First-principles data

[r2SCAN meta-GGA] amorphous InGaZnO4 quenched at 3 K/ps, Ga atom (with a share of the trapped electrons; neighbours O at 1.90, 1.91 and 1.93 Å; nearest metal Zn at 2.38 Å; 2.76 Å from the defect) at interstitial H (charge -1; as a hydroxyl; nearest metals Zn at 2.5 Å, Ga at 2.7 Å, Ga at 2.8 Å, Zn at 2.8 Å and In at 2.9 Å) (remark: such values missed their lab check; a learned potential made the glass; metals trap two of the electrons, and in HSE06 such forms are almost never as stable as charge +1): ⁷¹Ga C_Q = -18.7 MHz, ηQ = 0.64
[r2SCAN meta-GGA] non-crystalline Ga2O3, Ga atom (bonded to 5 O; 3.31 Å from the defect) at interstitial H (charge +1; as a hydroxyl; nearest metals Ga at 2.4 Å, Ga at 2.5 Å, Ga at 3.0 Å, Ga at 3.3 Å and Ga at 3.4 Å) (remark: such values missed their lab check; a learned potential made the glass): ⁷¹Ga C_Q = 17.6 MHz, ηQ = 0.71